Al3Co4Fe (space group #123), ε_biax = +3% in the (100) plane | PBE (remark: doubtful) | density of states N(E) averaged over approximately EF ± 0.2 eV: 0.351 states/eV per atom | spin polarization around the Fermi energy: 36.70 %
C2SiW (space group #156) | PBE | density of states N(E) averaged over approximately EF ± 0.2 eV: 0.350 states/eV per atom
As3Mg2Sn2 (space group #160), ε_biax = -2% in the (10-10) plane | PBEsol | density of states N(E) averaged over approximately EF ± 0.2 eV: 0.316 states/eV per atom
ZrCuInBi (space group P4/nmm), +1% biaxial strain in the (001) plane | PBE | density of states N(E) averaged over approximately EF ± 0.2 eV: 0.464 states/eV per atom | strain energy per atom: 1.560 meV atom⁻¹
ordered Sn0.5Si2.5C (space group #8), ε_biax = +3% in the (001) plane | PBE | density of states N(E) averaged over approximately EF ± 0.2 eV: 0.087 states/eV per atom | strain energy per atom: 19.18 meV atom⁻¹ | mean biaxial stress (tension positive): 6.032 GPa
1T-PtSe2, ε_biax = -1.5% in the (0001) plane | LDA | density of states N(E) averaged over approximately EF ± 0.2 eV: 0.258 states/eV per atom
O6ReW (space group #123) | r2SCAN | density of states N(E) averaged over approximately EF ± 0.2 eV: 0.166 states/eV per atom
Ti (space group P6/mmm) | PBEsol | density of states N(E) averaged over approximately EF ± 0.2 eV: 0.967 states/eV per atom | ⟨vF⟩: 2.310 10⁵ m/s | energy with respect to the hexagonal close-packed structure: -13.53 meV atom⁻¹
Fe3NiC4 (space group Cm) | PBE | density of states N(E) averaged over approximately EF ± 0.2 eV: 0.587 states/eV per atom | spin polarization around the Fermi energy: -23.76 % | highest spin magnetic moment among all atomic sites: 1.948 Bohr magnetons
Ag4Cu2GaSi (space group #166) | LDA | density of states N(E) averaged over approximately EF ± 0.2 eV: 0.278 states/eV per atom
Pd2Si (space group #194), under 20 GPa | AM05 | density of states N(E) averaged over approximately EF ± 0.2 eV: 0.387 states/eV per atom
C3NbTaTi (space group #107), ε_biax = +1.6% in the (001) plane | r2SCAN | density of states N(E) averaged over approximately EF ± 0.2 eV: 0.324 states/eV per atom | strain energy per atom: 11.83 meV atom⁻¹ | mean biaxial stress (tension positive): 10.56 GPa